Simulation summary

We ran DFT-HSE06 on Si on Al's site next to Zn on Al's site in wurtzite AlN (space group P63mc) (charge +1, spin 1/2, about C1 symmetry, nucleus: Al with 4 N at 1.86 to 1.92 Å, 1.9 Å from the atom with the most spin) (remark: the isotropic part lacks core polarization) and found that its principal ²⁷Al hyperfine value (smallest in size) is -23.3 MHz, its principal ²⁷Al hyperfine value (middle in size) is -26.6 MHz and its principal ²⁷Al hyperfine value (largest in size) is -27.3 MHz.
We ran DFT-HSE06 on Ga on Al's site next to Zr on Al's site in alpha-Al2O3 (space group R-3c) (charge 0, spin 1/2, about C1 symmetry, nucleus: Al with 6 O at 1.82 to 1.98 Å, 3.64 Å from the atom with the most spin) (remark: this charge is never the stable one; the isotropic part lacks core polarization) and found that its principal ²⁷Al hyperfine value (smallest in size) is 15.0 MHz, its principal ²⁷Al hyperfine value (middle in size) is 15.2 MHz and its principal ²⁷Al hyperfine value (largest in size) is 17.8 MHz.